DFT results

Calculations on the oxidation of the Si-Si bond in the silicon cluster model SiH2(SiH3)-SiH3 by H2O2 in aqueous solution (3 further explicit waters, etchant at 1 mol/L, multistep oxidation) with DLPNO-CCSD(T)/CBS//B3LYP-D4 plus ωB97M-V/SMD solvation (remark: this method missed its lab check) yield a Gibbs energy barrier at 25 °C (largest rise from the reactants or any minimum reached first) of 140.4 kJ/mol and a log10 of the Eyring rate per bond in s⁻¹ (25 °C, 1 mol/L of etchant) of -11.8.
Calculations on the gas-phase dissociative electron attachment e⁻ + ZnEt(OH) → ZnEt + OH⁻ with PBE0-D3(BJ)//ωB97X-D3(BJ) (remark: not checked against measurements) yield a thermochemical threshold energy at 0 K of 2.57 eV.
Calculations on a wurtzite-structured Al0.67Sc0.33N(0001) thin film with titanium-terminated TiB2(0001) top and bottom electrodes shorted together (8 cation planes thick, ordered alloy with zigzag chains of the rarer cation, AlB2-type TiB2 strained to fit the film, abrupt single-domain model) with PBEsol in Quantum ESPRESSO on r2SCAN+rVV10 geometries (remark: not checked against measurements; the electrode is strained by up to 6.8%; sensitive to spin) yield an out-of-plane electric field in the film (negative if it opposes the polarization) of 5.9 MV/cm.
Calculations on the reaction C4H9S* → C4H8 + S* + H* at a full inhibitor layer of butanethiol (bound by BuSH + OH* → C4H9S* + H2O; 2.7 per nm²) on amorphous TiO2 with 4.1 OH/nm² (1.46 nm² cell) with HSE06-D3(BJ)//r2SCAN+rVV10 (remark: r2SCAN+rVV10 missed its lab check on layers' densities and losses; one patch of a glass that a learned potential made; other bonds change too) yield a reaction energy (to the adsorbed products) of 1.34 eV, a reaction energy (to the separated products) of 2.10 eV and a desorption energy of the gaseous product of 0.77 eV.
Calculations on the reaction Si-H* + Zr(NMe2)4 → Si-Zr(NMe2)3* + HNMe2 (ligand exchange on a hydrogen-ended surface) on silicon (100)-(2×1) surface, dimer dangling bonds each saturated by one H (1.18 nm² cell) with HSE06-D3(BJ)//r2SCAN+rVV10 (remark: not checked against measurements) yield an activation barrier (from the adsorbed state) of 0.47 eV, a transition-state energy (relative to the separated reactants) of -0.33 eV, a reverse barrier (from the adsorbed products) of 0.63 eV and an overall barrier (largest rise from any state to a later one, desorption included) of 0.47 eV.
With r2SCAN+rVV10, we obtain for the reaction Sn* + F* + CH4(g) → Sn(CH3)* + HF(g) at a top Sn atom (originally bonded to 5 O and 1 F) on fluorinated (110) surface of rutile SnO2 bearing 9.3 F atoms per nm² (1.29 nm² cell) (remark: not checked against measurements; a state may be metastable; sensitive to the slab's thickness) a reaction energy of the ligand's uptake of 0.56 eV.
Calculations on Sr-site-substituted SrTiO3 in the perovskite structure (4 Ca per 8 f.u.) (one quasi-random cell, (001) film clamped to the lattice of LaNiO3, space group Pm) with DFT (LDA) (remark: not checked against measurements; for one orientation of the dopants) yield a mean in-plane stress (positive if tensile) of -5.6 GPa and an imposed biaxial strain (positive if tensile) of -1.67 %.
With DFT-HSE06, we obtain for Ta on Si's site in 4H-SiC in P63mc (on the quasi-cubic site of Si, net spin 1 μB at charge 0 and 2 μB at charge -1) (remark: such energies were too low in their lab check) a vertical photoionization energy (electron release from charge -1) of 0.38 eV and a vertical emission energy if radiative (hole capture at charge -1) of 2.76 eV.
Calculations on the surface reaction SiH4* + Cl* → SiH3* + HCl* on the Si-terminated CoSi2(111) surface with RPBE//rev-vdW-DF2 (remark: an adsorbed state has a lower form, perhaps behind a barrier; only an estimate, as no saddle converged) yield an activation barrier from the separately adsorbed reactants of 0.48 eV.
Calculations on the reaction Al(CH3)(Cp)* → Al(Cp)* + CH3* on Al/Sc-terminated Al3Sc(111) with rev-vdW-DF2 (remark: this method puts whole depositions too far uphill) yield a reaction energy (each species adsorbed separately) of -0.03 eV.
Calculations on the reaction O-H* + SiH3(NiPr2) → O-SiH3* + HNiPr2 (first ligand exchange) on germanium (100)-(2×1) surface passivated with one OH and one H per dimer, OH groups in a line on one side of the dimer row (1.28 nm² cell) with ωB97M-V//r2SCAN+rVV10 (remark: not checked against measurements; the by-product is still bonded) yield a reaction energy (from the separated reactants to the adsorbed products, before desorption) of -0.60 eV.
With LAK on r2SCAN geometries, we obtain for an O atom (bonded to 2 In and 2 Zn; 2.74 Å from the defect) at an O vacancy (charge 0; the missing O was bonded to 2 Ga and 3 Zn; nearest metals Zn at 1.7 Å, Ga at 1.7 Å, Ga at 2.3 Å, Zn at 2.4 Å and Zn at 2.5 Å) in InGaZnO4 (amorphous, low density, 5.53 g/cm³) (remark: such values missed their lab check; a learned potential made the glass) a quadrupole coupling C_Q of ¹⁷O of 3.90 MHz.